* 4H-silicon carbide, C vacancy defect neighboring a B substitutional on Si, hk configuration, C(h) and Si(k) sites, total magnetic moment 1 μ_B for q = 0 and 0 μ_B for q = -1: HSE06 + one-dimensional multiphonon theory (remark: such values missed their lab check badly, and real capture can be far faster) direct nonradiative multiphonon electron capture cross section at T = 300 K, initial charge state 0 5.2e-14 cm², direct nonradiative multiphonon electron capture cross section at T = 150 K, initial charge state 0 6.8e-14 cm², direct nonradiative multiphonon electron capture cross section at T = 450 K, initial charge state 0 4.4e-14 cm², nonradiative electron capture coefficient at 300 K, direct multiphonon emission, for a center initially in charge state 0 1e-06 cm³/s, activation energy of the electron capture cross-section near 300 K, charge state 0 -0.01 eV
* monoclinic hafnium oxide, P substitutional on Hf, total magnetization (μB): 1 for q = 0, 0 for q = -1: HISS + one-dimensional multiphonon theory with HSE06 coupling (remark: one charge is never the lowest (negative U); such values missed their lab check badly, and real capture can be far faster) direct nonradiative multiphonon electron capture cross section at T = 300 K, initial charge state 0 1.5e-19 cm²
* gallium nitride, Re substitutional on Ga, total magnetization (μB): 1 for q = +1, 0 for q = 0: DD-r2SCAN + one-dimensional multiphonon theory with HSE06 coupling (remark: other routes probably dominate; such values missed their lab check badly, and real capture can be far faster) direct nonradiative multiphonon electron capture cross section at T = 300 K, initial charge state +1 1.4e-18 cm²
* β-gallium oxide in #12, N interstitial, overall spin moment 2 μB when the defect charge is +1, 1 μB when it is 0, metastable arrangement when it is +1: HSE06 + one-dimensional multiphonon theory (remark: the host also self-traps holes; such values missed their lab check badly, and real capture can be far faster) direct multiphonon hole capture cross-section at 300 K, charge state 0 4.7e-17 cm², direct multiphonon hole capture cross-section at 150 K, charge state 0 3.5e-17 cm², direct multiphonon hole capture cross-section at 450 K, charge state 0 7.2e-17 cm², direct multiphonon rate coefficient for hole capture at T = 300 K into the defect with initial charge q = 0 2.8e-10 cm³/s, Ea of the hole-capture cross-section σp(T) around 300 K (initial charge state q = 0) 0.02 eV
* monoclinic IGZO in #10, H interstitial neighboring an O vacancy defect, ordered cation arrangement, at the O site with 3 In and 1 Zn nearest neighbours, mean distance 2.12 Å, net magnetization 1 μB in charge state +2 and 0 μB in charge state +1, metastable structure in charge state +1: HISS + one-dimensional multiphonon theory with HSE06 coupling (remark: one charge is never the lowest (negative U); the pair isn't bound at some charges; one vibration describes it poorly; from an extrapolated curve; near or past the s-wave limit, so it only shows fast capture; such values missed their lab check badly, and real capture can be far faster) direct nonradiative multiphonon electron capture cross section at T = 300 K, initial charge state +2 1.5e-11 cm²
* β-Si3N4 in P63/m, interstitial N, net spin 1 μB at charge -2 and 0 μB at charge -3, in a metastable form at charge -3: DD-r2SCAN + one-dimensional multiphonon theory with HSE06 coupling (remark: one charge is never the lowest (negative U); the repulsion is overstated; depends on where the coupling is taken; such values missed their lab check badly, and real capture can be far faster) direct nonradiative multiphonon electron capture cross section at T = 300 K, initial charge state -2 1.3e-21 cm²
* monoclinic HZO in #7, Cu substitutional on Hf, total magnetization (μB): 3 for q = 0, 2 for q = -1: HSE06 + one-dimensional multiphonon theory (remark: the same atoms are lower as another defect; the spin is unsure; the host also self-traps holes; near or past the s-wave limit, so it only shows fast capture; such values missed their lab check badly, and real capture can be far faster) direct multiphonon hole capture cross-section at 300 K, charge state -1 1.4e-13 cm², direct multiphonon hole capture cross-section at 150 K, charge state -1 3.1e-13 cm², direct multiphonon hole capture cross-section at 450 K, charge state -1 8e-14 cm², direct multiphonon rate coefficient for hole capture at T = 300 K into the defect with initial charge q = -1 1e-06 cm³/s, Ea of the hole-capture cross-section σp(T) around 300 K (initial charge state q = -1) -0.03 eV
* α-alumina, Ga substitutional on Al, total magnetization (μB): 0 for q = 0, 1 for q = -1: r2SCAN + one-dimensional multiphonon theory with HSE06 coupling (remark: one charge is never the lowest (negative U); from an extrapolated curve; such values missed their lab check badly, and real capture can be far faster) direct nonradiative multiphonon electron capture cross section at T = 300 K, initial charge state 0 4.4e-18 cm²